DFT results

At the r²SCAN level, the tungsten cobalt boride WCo10B3 (space group Fm-3m) shows a net moment of 0.78 μB per atom. At the r²SCAN level, kyawthuite (bismuth antimonate) shows an elastic constant (C11) of 250 GPa, an elastic constant (C12) of 63.1 GPa, an elastic constant (C13) of 90.2 GPa, an elastic constant (C22) of 191 GPa, an elastic constant (C23) of 86.1 GPa and an elastic constant (C33) of 220 GPa. According to r²SCAN, the Ca-Cu-Zn-Al compound CaCuZnAl (space group R3m) has an elastic constant (C11) of 158 GPa, an elastic constant (C12) of 42.1 GPa, an elastic constant (C13) of 19.9 GPa, an elastic constant (C33) of 79.8 GPa, an elastic constant (C44) of 20.6 GPa and an elastic constant (C14) of 4.2 GPa. At the r²SCAN level, tantalum monophosphide (space group I4_1md) shows a states at the Fermi level per eV per atom of its element (Ta 5d) of 0.066 and a states at the Fermi level per eV per atom of its element (P 3p) of 0.007.